## Si(100)-(2×1), with one NH2 and one H on each dimer, and every NH2 on the same side of the row, recoil ejection of H from the surface, kick along the outward normal to the H atom, which has 1 H-Si bond to the surface and lies 0.89 Å below the highest atom, 1.18 nm² cell at 0 K, one trajectory after a recoil of 3.684 eV
r2SCAN molecular dynamics results
attractive force drawing H back to the surface after 2.14 fs: 2.77 eV/Å
attractive force drawing H back to the surface after 4.89 fs: 2.27 eV/Å
attractive force drawing H back to the surface after 8.94 fs: 0.84 eV/Å
attractive force drawing H back to the surface after 14.64 fs: 0.37 eV/Å